First-principles data

DFT-r2SCAN gives Zr3Fe2CoSn3 (space group P-62m) a formation energy from the elements of -0.32 eV atom⁻¹. DFT-r2SCAN gives TiCr2Ir3 (space group P4_2/mcm) a magnetic moment of 0.00 μ_B/atom. r2SCAN+rVV10 predicts that the (110) facet of Cs4ON10 (space group C2) (remark: perhaps lowered by a distortion) has a surface energy per unit area of 0.32 J/m2. DFT-r2SCAN predicts that scandium monoboride (space group I4_1/amd) has a V/N of 14.7 Å³ per atom. r2SCAN+U+rVV10 predicts that Bi2Fe2O5 (space group Pnma) has a magnetic moment of 0.00 μ_B/atom. AMSET (on r2SCAN's bands) predicts that chalcopyrite LiInTe2 (space group I-42d) (light: lamp, lifetime: 1, gap: HSE06, bands: semilocal) has an electron mobility μn in the solar cell of 124.6 cm² V⁻¹ s⁻¹ and a μp in the cell of 29.7 cm² V⁻¹ s⁻¹. DFT-r2SCAN gives AlHf3N5 (space group Cm) a computed VBM–CBM gap of 1.40 eV. DD-r2SCANH with spin-orbit coupling predicts that Li2MgCdHfO5 (space group C2) has a computed VBM–CBM gap of 6.06 eV. r2SCAN+U predicts that TiSi2O5 (space group C2/m) has a largest local moment of 0.99 μ_B, a saturation magnetic polarisation Js of 0.00 T and an E(lowest non-FM order) − E(FM) of -174 meV per magnetic atom. a fit to the RPA's screening (on r2SCAN's bands) gives zavaritskite (bismuth oxyfluoride) a reciprocal screening length of 1.36 Å⁻¹. DFT-r2SCAN predicts that mullite-type Bi2Fe4O9 has a magnetization allowing for noncollinear spins of 0.00 T and a resultant moment per magnetic site with spin orientations relaxed of 0.00 μ_B. diffusion Monte Carlo on cohesion (with LDA's fixed nodes) predicts that Zr3B2P8O24F10 (space group P-1) has an atomisation energy per atom calculated with diffusion QMC of 5.62 eV atom⁻¹. r2SCAN+rVV10 gives Ti5Ge2 (space group P2_1/m) (non-spin-polarized) a formation energy from the elements of -0.56 eV atom⁻¹. r2SCAN+rVV10 gives BrF5 (space group Cmc21) a V/N of 14.3 Å³ per atom. DFT-r2SCAN gives the (116) facet of MnPdPt (space group I4/mmm) a workfunction of 4.85 eV. r2SCAN+U gives CaVSi2O6 (space group C2/c) a volumetric mass density of 3.57 g cm⁻³ and an energy relative to the most stable decomposition products of -10 meV per atom. DFT-r2SCAN gives the (010) facet of GaTi4SbO12 (space group Fdd2) a surface energy per unit area of 1.09 J/m2. DFT-r2SCAN predicts that AgZn5C3 (space group P-3) has a magnetic moment of 0.00 μ_B/atom. DFT-r2SCAN predicts that HfI2Br (space group C2/m) has a computed VBM–CBM gap of 0.45 eV. r2SCAN+U+rVV10 predicts that Cu3PdO3 (space group P4122) has a V/N of 12.4 Å³ per atom. r2SCAN+U predicts that NiCoO3 (space group R3) has a shear modulus G of 117 GPa and an elastic modulus of 299 GPa. DFT-r2SCAN gives the (10-11) facet of Ti2Ni9Si (space group R-3m) (non-spin-polarized) a workfunction of 4.82 eV. r2SCAN+rVV10 predicts that YTi3Sb4 (space group Fmmm) has a V/N of 21.5 Å³ per atom. SCAN predicts that MgB26 (space group P-4n2) has a computed VBM–CBM gap of 0.98 eV. DFT-r2SCAN gives MnRu3Si4 (space group R3) a largest local moment of 3.13 μ_B, a saturation magnetic polarisation Js of 0.41 T, an absolute value of the spin polarization at EF of 37 % and an E(lowest non-FM order) − E(FM) of 30 meV per magnetic atom. DFT-r2SCAN predicts that Sc2VON2 (space group Immm) has a magnetic moment of 0.00 μ_B/atom. DFT-r2SCAN gives TiTcO4 (space group Pnc2) a shear modulus G of 95 GPa and an elastic modulus of 251 GPa. r2SCAN+rVV10 predicts that Ag2ZnPtS4 (space group P3m1) has a computed VBM–CBM gap of 0.37 eV. the RPA on the volume (on r2SCAN's orbitals) gives Li22Cu4O13 (space group C2/m) an equilibrium volume V0 within the random phase approximation (RPA) of 8.77 Å³ per atom. r2SCAN+rVV10 gives NbO(SeO3)F (space group P2_12_12_1) a formation energy from the elements of -2.10 eV atom⁻¹. DFT-HSE06 predicts that cubic GeTe (space group Fm-3m) has a computed lowest direct bandgap of 0.42 eV. DFT-r2SCAN predicts that the (10-11) facet of ScMgCCl (space group P6_3mc) (remark: may be polar) has a surface energy per unit area of 1.26 J/m2.